DFT results

Crystal, System, Method, Remark, "EB(Cu 2p3/2) (EF = 0, calibrated to one experimental line) [eV]", Cu 2p3/2 BE shift from the substrate signal [eV]
bare (111)-oriented copper surface, "surface Cu atom (bonded to H and 9 Cu, and to N of the adsorbate; 0.2 Å above the adsorbate-free surface's top heavy atom) beside the adsorbed product of the step N2H4 → NHNH2* + H* (N2H4 dissociates at a bond to H), adsorbed at an areal density of 1.14/nm²", PBEsol ΔSCF on r2SCAN+rVV10 geometries, the product may have lower forms, 932.62, -0.19